Computed values

hybrid DFT (HSE06) run on Cd2 Cs3 Li1 Sn2 (C2/m) finished: calculated energy band gap = 0.54 eV
DFT (PBE) run on Al2 Ce1 O6 Sm1 (Pmc21) finished: V/N = 10.9 Å3/atom
r²SCAN+D4 run on CSCl6 (P-1) finished: formation energy per atom = -0.22 eV atom⁻¹
r²SCAN+rVV10 run on N4 Nb3 O2 Rb1 (C2/c) finished: decomposition energy ΔE_d (compound minus competing phases) = 28 meV per atom